Calculated properties

Crystal; Case; Theory; Remark; Tungsten 4f7/2 electron binding energy below the Fermi level after calibration against a single experimental peak [eV]; Binding energy offset of the tungsten 4f7/2 photoemission peak from the substrate's own peak [eV]
bare (110)-oriented tungsten surface; "surface W atom (bonded to 10 W, and to Hf of the adsorbate; level with the adsorbate-free surface's top heavy atom) beside the adsorbed product of the step HfCl4 → HfCl3* + Cl*, surface concentration Γ = 0.88 nm⁻²"; RPBE ΔSCF on r2SCAN+rVV10 geometries; "its lab check passed, but had no case like this; the product may have lower forms"; 30.90; -0.49